Simulation summary

Formula, Space group, Case, Functional, Remark, Result, observed
Al₅Hg, No. 187, -, DFT-PBEsol, -, electronic density of states near the Fermi level (within about 0.2 eV) 0.419 states/eV per atom, -
AlGa₃N₄, No. 215, -, DFT (LDA), -, hole effective mass (harmonic mean over directions) 0.480 m₀, -
Ge₂InSbTe₅, No. 156, "+2.4% (0001) biaxial strain, out-of-plane dimension fixed", DFT-PBEsol, -, electronic density of states near the Fermi level (within about 0.4 eV) 0.265 states/eV per atom, -
In2PI, P3m1, -, PBE+D3(BJ), -, lattice parameter a 4.091 Å; c-axis length 23.74 Å; volumetric mass density 5.610 g/cm3; average nearest-neighbor distance 2.861 Å; shortest bond length from I to its first coordination sphere 3.070 Å; largest I–ligand distance in the first coordination shell 3.169 Å, -
zinc-blende CdSe, F-43m, -, DFT (LDA), -, calculated direct band gap 0.559 eV, "band gap = 1.7 eV (sphalerite, 300 K, direct)"
As₂Cu₃I₂Ta, No. 8, -, DFT-PBEsol, -, mean atomic volume 23.8 A^3/atom, -
AsBiMn₂O₆, No. 146, in the unit cell of BiMn₂SbO₆, DFT-PBE, -, maximum site-projected spin moment 3.697 Bohr magnetons, -
CdMnSe₃Zn, No. 44, -, PET-OMat-S (machine-learned potential), not the ground state, min. optical phonon freq. at Γ (imag. as negative) 45.46 cm-1, -
PZT 50/50, No. 38, -, DFT-PBE, doubtful, effective mass of electrons 0.81 m₀, -
Cl₆MoV, No. 162, -, rVV10, -, E_f -1.25 eV atom⁻¹, -
Ga₄S₂SeTe, No. 156, -, DFT (LDA), -, hole effective mass (harmonic mean over directions) 0.233 m₀; Hill shear modulus 19.30 GPa; aggregate Young's modulus Y (VRH) 48.55 GPa; elastic tensor component C11 103.2 GPa; elastic tensor component C12 28.93 GPa; elastic tensor component C13 13.51 GPa, -
CNV₂, No. 123, "-2.4% (110) biaxial strain, out-of-plane dimension fixed", DFT-PBE, -, calculated energy gap 0.00 eV, -
TaNbAs2, Imm2, +2.4% biaxial strain in the (100) plane, DFT-r2SCAN, -, mean atomic volume 18.0 A^3/atom, -
MgNaPt₄, No. 174, -, SevenNet-0 (machine-learned potential), without LO-TO splitting, highest phonon wavenumber at q = 0 (without LO–TO splitting) 263 cm-1, -
BaTiTe3, P63/mmc, -2% biaxial strain in the (0001) plane, DFT-PBEsol, -, electronic density of states near the Fermi level (within about 0.2 eV) 0.457 states/eV per atom, -
O₈TiV₃, No. 12, -, DFT-PBEsol, -, mean atomic volume 9.8 A^3/atom, -
PbTiI6, R3, -, PBE+D3(BJ), -, min. optical phonon freq. at Γ (imag. as negative) 27.85 cm-1, -
Sn3PtSe8, C2/m, -1% biaxial strain in the (001) plane, HSE06@PBE, -, calculated energy gap 0.81 eV, -
Al₅CuMoW, No. 123, -, EAM (force field), without LO-TO splitting, highest phonon wavenumber at q = 0 (without LO–TO splitting) 289 cm-1, -
Al₃FeLa₄O₁₂, No. 229, -, DFT-PBEsol, -, maximum site-projected spin moment 3.915 Bohr magnetons, -
rock-salt terbium monoselenide, No. 225, -, TPSS, -, total magnetic moment per atom 2.81 μB per atom, -
CdTe₄Zn₃, No. 156, -, HSE06@PBE, -, calculated energy gap 1.53 eV, -
Cd3Zn3S5Se, Cm, -0.5% biaxial strain in the (001) plane, Stillinger-Weber (force field), -, "energy difference ΔE with respect to the unstrained lattice 0.491 meV/atom; average in-plane normal stress (+ tensile, − compressive) -0.692 GPa", -
In₅PSb₄, No. 160, -0.75% [0001] uniaxial strain, DFT-PBE, doubtful, electronic density of states near the Fermi level (within about 0.2 eV) 0.047 states/eV per atom, -